{"compound": "palladium diffusion in bulk face-centered cubic copper", "method": "r²SCAN", "remark": "this method missed its lab check", "diffusion activation energy Q, including any defect formation [eV]": 2.07}
{"compound": "rutile stannic oxide", "system": "substitutional Au on the Sn site (Au_{Sn}), spin magnetic moments of 1 and 2 μB in charge states 0 and -1, respectively", "method": "r²SCAN", "remark": "the spin is unsure; one charge would lose its carrier to a band; such values missed their lab check", "relaxation energy in charge state 0, from the equilibrium geometry of charge state -1 [eV]": 0.87, "Huang–Rhys factor S for relaxation in charge state 0 from the geometry of charge state -1": 16, "effective phonon energy ħΩ in charge state 0, along the 0/-1 configuration coordinate [meV]": 46, "effective phonon energy ħΩ in charge state -1, along the 0/-1 configuration coordinate [meV]": 44, "0 K emission peak width (FWHM) for capture of a VBM hole by the -1 charge state [eV]": 0.46}
{"compound": "glassy InGaZnO₄", "system": "reaction In-O + H2 → In-H + H-O of one molecule with one In-O bond, one typical bond of length 2.18 Å, attacked In linked to 5 O, leaving O linked to 1 Ga, 1 Zn and 1 In making 114° and 126° with the bond", "method": "PBE0-D3(BJ) on r2SCAN+rVV10 geometries", "remark": "the same calculation in r2SCAN+rVV10 missed its lab check on reaction energies; a learned potential made the glass; other bonds change too; the search is unsure in glasses with a metal; reducing the cations instead may be far more favourable", "energy of the product minus that of the free molecule plus the empty glass [eV]": 1.26}
{"compound": "intermediate in the aqueous cleavage of the Si-Si bond of SiF3-SiH3 (a cluster model of silicon) by HF with H3O⁺", "system": "3 further explicit waters, etchant at 1 mol/L, its parts already together, associative path; at this point: adduct", "method": "ωB97M-V/SMD//B3LYP-D4", "bond order (Wiberg) of the Si–Si linkage to the departing fragment": 0.90, "charge of the central Si in Knizia's intrinsic atomic orbital scheme [e]": 1.68, "IAO charge q(Si) of the leaving atom [e]": 0.29}
{"compound": "amorphous SiO₂ with 4.1 OH/nm²", "system": "band of the antisymmetric deformation of CH3 bonded to C (mixed with the scissor of CH2 bonded to two C; 2 modes per cell) at the reacting site after the step O-H* + O-Si(nPr)Cl2* → (O)2Si(nPr)Cl* + HCl (earlier: Si(nPr)Cl3 binds at O-H and loses Cl as HCl), cell area 1.5 nm²", "method": "GGA-PBEsol", "remark": "such values missed their lab check in r2SCAN+rVV10; one small patch, and a learned potential made the glass; the product may have lower forms", "harmonic freq. (intensity-weighted avg.) [cm⁻¹]": 1424}
{"compound": "a Ga vacancy near the interface of Si3N4 on the polar faces of Al0.25Ga0.75N", "system": "5.8 Å into the Al0.25Ga0.75N from interface 1, the metal face, (0001), of Al0.25Ga0.75N against Si3N4, at a site bonded to 4 N", "method": "TASK", "remark": "one site in one model; the defect moves or rebonds away from this site; the same calculation in HSE06 missed its lab check", "(+3/+2) charge transition level above the VBM of Al₀.₂₅Ga₀.₇₅N [eV]": 0.68, "(+2/0) charge transition level above the VBM of Al₀.₂₅Ga₀.₇₅N [eV]": 0.29}
{"compound": "gaseous CdBr2", "system": "name: cadmium dibromide", "method": "binary-encounter-Bethe (BEB) theory on G0W0 levels//ωB97X-D3(BJ)", "remark": "not checked against measurements", "total ionisation cross section σ_ion for 100 eV electrons [Å²]": 12.2, "total ionisation cross section σ_ion for 200 eV electrons [Å²]": 9.50, "total ionisation cross section σ_ion for 500 eV electrons [Å²]": 5.58, "total ionisation cross section σ_ion for 1000 eV electrons [Å²]": 3.39}
{"compound": "hydroxylated monoclinic ZrO2(001), with 7.5 bridging OH per nm²", "system": "N atom (in C6H18HfN3; bonded to 2 C and Hf, and to Zr of the surface) of the adsorbed product of the step O-H* + Hf(NMe2)4 → O-Hf(NMe2)3* + HNMe2, coverage 0.93 per nm²", "method": "HSE06 ΔSCF on r2SCAN+rVV10 geometries", "remark": "its lab check passed, but had no case like this; the product may have lower forms", "N 1s BE (vs. E_vac of the adsorbate-free surface, one-point calibration to experiment) [eV]": 402.92}
{"compound": "COOH adsorbed on Mo(110) with a precoverage of 1.8 CH₂CHCHCH₂ nm⁻²", "system": "surface cell area 1.12 nm²", "method": "rev-vdW-DF2", "remark": "the layer has a lower arrangement that the search missed", "shortest adsorbate-to-substrate O–Mo bond distance [Å]": 2.19, "shortest adsorbate-to-substrate C–Mo bond distance [Å]": 2.10, "longest O-C bond length in the adsorbate [Å]": 1.42, "O-H bond length of the adsorbed species [Å]": 0.99}
{"compound": "amorphous Ga-Zn-O with Ga:Zn = 1:1", "system": "O atom (neighbours Ga at 1.84 Å (which has 4 O), Ga at 1.85 Å (3 O), Ga at 1.89 Å (5 O); 3.17 Å from the defect) at an O vacancy holding one H (charge 0; as H on metal; the missing O was bonded to 2 Ga and 1 Zn; nearest metals Ga at 1.7 Å, Ga at 1.9 Å, Zn at 2.3 Å, Zn at 3.0 Å and Zn at 3.3 Å)", "method": "LAK on r2SCAN geometries", "remark": "not checked against measurements; a learned potential made the glass; it may ionize in a larger cell; this form is never the stable one in HSE06", "¹⁷O isotropic hfcc [MHz]": -97.0, "¹⁷O HFC tensor principal value of least magnitude [MHz]": -88.0, "¹⁷O HFC tensor principal value of intermediate magnitude [MHz]": -89.0, "largest-magnitude principal component of the oxygen-17 hyperfine interaction [MHz]": -113}
{"compound": "chlorinated rutile TiO2(110), with 2.6 terminal Cl and 2.6 bridging Cl per nm²", "system": "O atom (bonded to H and C, and to Ti of the surface; donating an H bond to Cl) of intact adsorbed EtOH, areal coverage of 0.87 per square nanometer", "method": "r2SCAN ΔSCF on r2SCAN+rVV10 geometries", "remark": "not checked against measurements", "core-level O 1s binding-energy shift relative to O bonded to H and C in gaseous EtOH [eV]": 0.39, "initial-state part of the O 1s shift (relative to O bonded to H and C in gaseous EtOH) [eV]": 2.80, "final-state (screening) part of the O 1s shift (relative to O bonded to H and C in gaseous EtOH) [eV]": -2.41}
{"compound": "h-boron nitride", "space_group": "P6₃/mmc", "system": "B–Be complex (B_{N}–Be_{B}), at the measured lattice, charge 0, spin 1/2, about Cs symmetry, nucleus: B with 2 B at 1.59 Å, part of the defect and with the most spin", "method": "HSE", "remark": "in a test radical the isotropic part was over 25% off the all-electron value", "¹¹B isotropic HFCC [MHz]": 70.5, "¹¹B anisotropic hyperfine constant b (A∥ = a + 2b) [MHz]": 34.4}
{"compound": "amorphous mixed oxide of indium, gallium and zinc in the atomic proportions 1:4:1", "system": "O atom (bonded to 2 Ga and 2 Zn; 3.79 Å from the defect) at an O vacancy holding two H (charge +2; as one H on metal and a hydroxyl; the missing O was bonded to 3 Ga and 1 Zn; nearest metals Ga at 1.8 Å, Ga at 2.0 Å, Ga at 2.4 Å, Zn at 2.7 Å and Ga at 3.5 Å)", "method": "HSE06 on r2SCAN geometries", "remark": "such values missed their lab check; a learned potential made the glass", "¹⁷O quadrupole coupling constant (C_Q) [MHz]": -2.29}
{"compound": "(Ca, Zr) co-doped layered hexagonal Al₀.₇₅Sc₀.₂₅N with 8.33% Ca and 8.33% Zr on the cation sites, layers held flat", "system": "stress-free, Al₂₈Sc₁₂Zr₄Ca₄N₄₈ SQS supercell, one configuration", "method": "r2SCAN+rVV10", "remark": "not checked against measurements", "energy relative to the wurtzite-type (B4) structure [meV per formula unit]": 80.5}
{"compound": "gas-phase conversion of WO(OH)Cl₃ to WO(OH)₂Cl₂ via protonolysis by H₂O with release of HCl", "method": "ωB97X-D3(BJ)", "length of the new tungsten–oxygen bond in the first reaction product [Å]": 1.87, "Mayer's bond order for the new tungsten-oxygen bond in the first-listed product": 1.20, "Hirshfeld partial charge on the W atom of the first product [e]": 0.79, "newly formed H–Cl bond distance in product 2 [Å]": 1.28, "Mayer bond order between the newly bonded H and Cl atoms in the second product": 0.99}
{"compound": "CH₃ on the Si-terminated CoSi₂(111) surface bearing 3.4 acetylacetonate ligands per nm²", "system": "1.49 nm² cell, acac: acetylacetonate", "method": "rev-vdW-DF2", "remark": "the surface itself rearranges; the layer rearranges into a higher form than its reference, and a lower one may exist; the layer has a lower arrangement that the search missed", "shortest adsorbate-to-substrate C–Si bond distance [Å]": 1.90, "C-H bond length of the adsorbed species [Å]": 1.10}
{"compound": "divanadium nitride", "space_group": "P3̄1m", "system": "osmium impurity atoms dissolved, element-rich limits at μ_i = μ_i(pure element) or where a vacancy formation energy reaches zero, other compounds neglected", "method": "r²SCAN", "remark": "not checked against measurements", "activation energy for interstitial diffusion at equilibrium under V-rich conditions, referenced to the most stable site [eV]": 5.20, "activation energy for interstitial diffusion at equilibrium under N-rich conditions, referenced to the most stable site [eV]": 6.84}
{"compound": "amorphous In-Zn-O with In:Zn = 1:3", "system": "O atom (bonded to 2 In and 2 Zn; 3.34 Å from the defect) at an O vacancy (charge +2; the missing O was bonded to 1 In and 3 Zn; nearest metals Zn at 2.1 Å, Zn at 2.1 Å, In at 2.5 Å, Zn at 2.8 Å and In at 3.3 Å)", "method": "HSE06 on r2SCAN geometries", "remark": "such values missed their lab check; a learned potential made the glass", "¹⁷O quadrupole coupling constant (C_Q) [MHz]": 4.07}
{"compound": "wurtzite GaN with Gd on 33.3% of the cation sites", "system": "(0001) film at 0% biaxial strain, one quasi-random Ga32Gd16N48 cell, uniform polarization reversal through the layered hexagonal structure", "method": "r2SCAN+rVV10", "remark": "not checked against measurements", "barrier height for polarization switching [meV per formula unit]": 353.4, "energy offset of the reversed-polarization state from the starting state, without dopant migration [meV per formula unit]": 0.9}
{"compound": "CH₃OH* → CH₂OH* + H* step on the (101̄5) facet of Ru precovered with 1.2 DMPD per nm²", "system": "1.69 nm² cell, dmpd: 2,4-dimethylpentadienyl", "method": "harmonic transition-state theory on optB88-vdW//rev-vdW-DF2", "remark": "the same calculation in rev-vdW-DF2 missed its lab check on clean surfaces' barriers; any barrier to entering the layer is left out", "log10 γ (reaction probability per gas-phase collision with the surface, no blocking by the layer, 300 °C)": -0.2}
{"compound": "pristine AlN(101̄0)", "system": "C atom (in C5H2F5O2; bonded to 3 F and C) of reacted hexafluoroacetylacetone (enol) (split into C5H2F5O2 (on Al and N) and F (on Al)), areal coverage of 1.08 per square nanometer", "method": "HSE06 ΔSCF on r2SCAN+rVV10 geometries", "remark": "its lab check passed, but had no case like this; other products may be lower; less sure, as electrons probably drifted into a level that the hole pulls down", "C 1s BE (vs. E_vac of the adsorbate-free surface, one-point calibration to experiment) [eV]": 297.66}
{"compound": "zirconium monocarbide", "space_group": "Fm3̄m", "system": "under (111)[112̄] shear, all other stress components relaxed", "method": "r²SCAN", "remark": "past the first instability in r2SCAN", "interatomic distance of the most elongated Zr-C neighbor pair at 17.5% applied shear strain [Å]": 2.479, "interatomic distance of the most elongated Zr-C neighbor pair at 21% applied shear strain [Å]": 2.510, "interatomic distance of the most elongated Zr-C neighbor pair at 24.5% applied shear strain [Å]": 2.543, "interatomic distance of the most elongated Zr-C neighbor pair at 28% applied shear strain [Å]": 2.577, "interatomic distance of the most elongated Zr-C neighbor pair at 31.5% applied shear strain [Å]": 2.613, "interatomic distance of the most elongated Zr-C neighbor pair at 35% applied shear strain [Å]": 2.651}
{"compound": "silicon", "system": "In–Ni complex (In_{Si}–Niᵢ), spin magnetic moments of 0 and 1 μB in charge states +1 and 0, respectively", "method": "DD-r2SCAN", "configuration-coordinate difference ΔQ between the q = +1 and q = 0 equilibrium geometries [amu^½ Å]": 1.07, "maximum displacement of any atom between the q = +1 and q = 0 geometries [Å]": 0.06}
{"compound": "Ba-doped antipolar orthorhombic Pbca Hf₀.₇₅Zr₀.₂₅O₂ with 3.12% Ba on the cation sites and 1.56% charge-compensating O vacancies on the O sites", "system": "stress-free, Hf₂₃Zr₈BaO₆₃ SQS supercell, one configuration", "method": "r2SCAN+rVV10", "remark": "not checked against measurements", "shortest lattice parameter of the pseudocubic cell [Å]": 5.004, "pseudocubic lattice parameter b_pc, with a_pc ≤ b_pc ≤ c_pc [Å]": 5.089, "longest edge of the pseudocubic cell [Å]": 5.255}
{"compound": "Ge(111) covered by 1 ML H (one per top Ge atom)", "system": "etch step (*Ge)2GeI2 + I2(g) → (*Ge)GeI3 + *GeI (I2 breaking the Ge-Ge back bond; once the site has reacted with 1 HI), 1.25 nm² surface cell", "method": "HSE06-D3(BJ)//r2SCAN+rVV10 with a ωB97M-V cluster correction", "remark": "not checked against measurements; a ligand bridges two atoms, which the equation doesn't show; other bonds change too", "ΔE_rxn (separated reactants → product) [eV]": 0.61}
{"compound": "α-Al₂O₃ (0001) (hydroxylated, bridging OH: 15.3 nm⁻²)", "system": "N atom (bonded to 2 C and Ta; accepting an H bond from O; one of 3 alike) of intact adsorbed Ta(NtBu)(NMe2)3, areal coverage of 0.73 per square nanometer", "method": "r2SCAN on r2SCAN+rVV10 geometries", "Bader charge on N in the ground state [e]": -1.27, "final-state partial charge on N from Bader analysis, including the charge of the core hole [e]": -1.20, "adsorbate Bader electron gain in the core-hole state (overstates charge transfer)": 0.11, "CLS_max − CLS_min for N 1s over like atoms (initial state) [eV]": 0.29}
{"compound": "first transition state in the aqueous cleavage of the Si-Sb bond of SiH2(OH)-SbH2 (a cluster model of antimony-doped silicon) by OH⁻ with N(CH3)4⁺", "system": "3 further explicit waters, etchant at 1 mol/L, its parts already together, direct path with no adduct; at this point: Si-O forms, Si-Sb breaks and 2 H transfers", "method": "B3LYP-D4/C-PCM", "Si-Sb bond distance (bond to the leaving group) [Å]": 2.698, "imaginary frequency magnitude [cm⁻¹]": 419, "bond-forming Si–O distance [Å]": 2.112, "entering group–reaction centre–leaving group angle [degrees]": 177}
{"compound": "aluminum", "space_group": "Fm3̄m", "system": "rhenium atoms randomly occupying aluminum lattice sites, 12.0 defects per 100 lattice sites", "method": "GGA-PBEsol", "r.m.s. atomic displacement √⟨u²⟩ relative to the lattice sites [Å]": 0.13, "largest principal strain against the perfect crystal at equal volume, in any cell, uncertain by up to 2 points [%]": 0.7}
{"compound": "interfacial La in the Cu(111)/N-TiN(111) coincidence interface (N-terminated TiN)", "system": "one solute atom per 0.66 nm², with TiN strained -2.4% and -2.4% to fit a 4:3 surface-cell match at 30° rotation", "method": "RPBE", "remark": "not checked against measurements; an idealized interface, with no sites tried inside the TiN; may depend strongly on the coverage; the two sides sheared, so it depends on the coverage", "segregation energy at the most stable site, relative to a substitutional site in bulk Cu (negative = favorable segregation) [eV]": -2.22}
{"compound": "(Ca, Ti) co-doped layered hexagonal AlN with 8.33% Ca and 8.33% Ti on the cation sites, layers held flat", "system": "in-plane lattice fixed to that of wurtzite (0001) at -1% biaxial strain, one Al₄₀Ca₄Ti₄N₄₈ special quasirandom structure", "method": "LDA", "remark": "the same calculation in HSE06 missed its lab check", "calculated band gap (counting any defect levels) [eV]": 0.99}
{"compound": "borosilicate glass with four B to 15 Si (modelled as Si30B8O72)", "system": "one CO2 molecule, at one cell's lowest site, centred 2.96 Å from the nearest atom of the undisturbed glass, closest contact O to B 2.79 Å", "method": "r2SCAN on r2SCAN+rVV10 geometries", "remark": "not checked against measurements; the glass is a bond-switching model", "energy of solution from the gas phase (negative if energetically favourable) [eV]": -0.22}
{"compound": "gaseous Si(NMe2)3", "system": "name: tris(dimethylamido)silicon", "method": "binary-encounter-Bethe (BEB) theory on G0W0 levels//ωB97X-D3(BJ)", "remark": "this method missed its lab check", "total electron ionization (EI) cross-section maximum [Å²]": 29.9}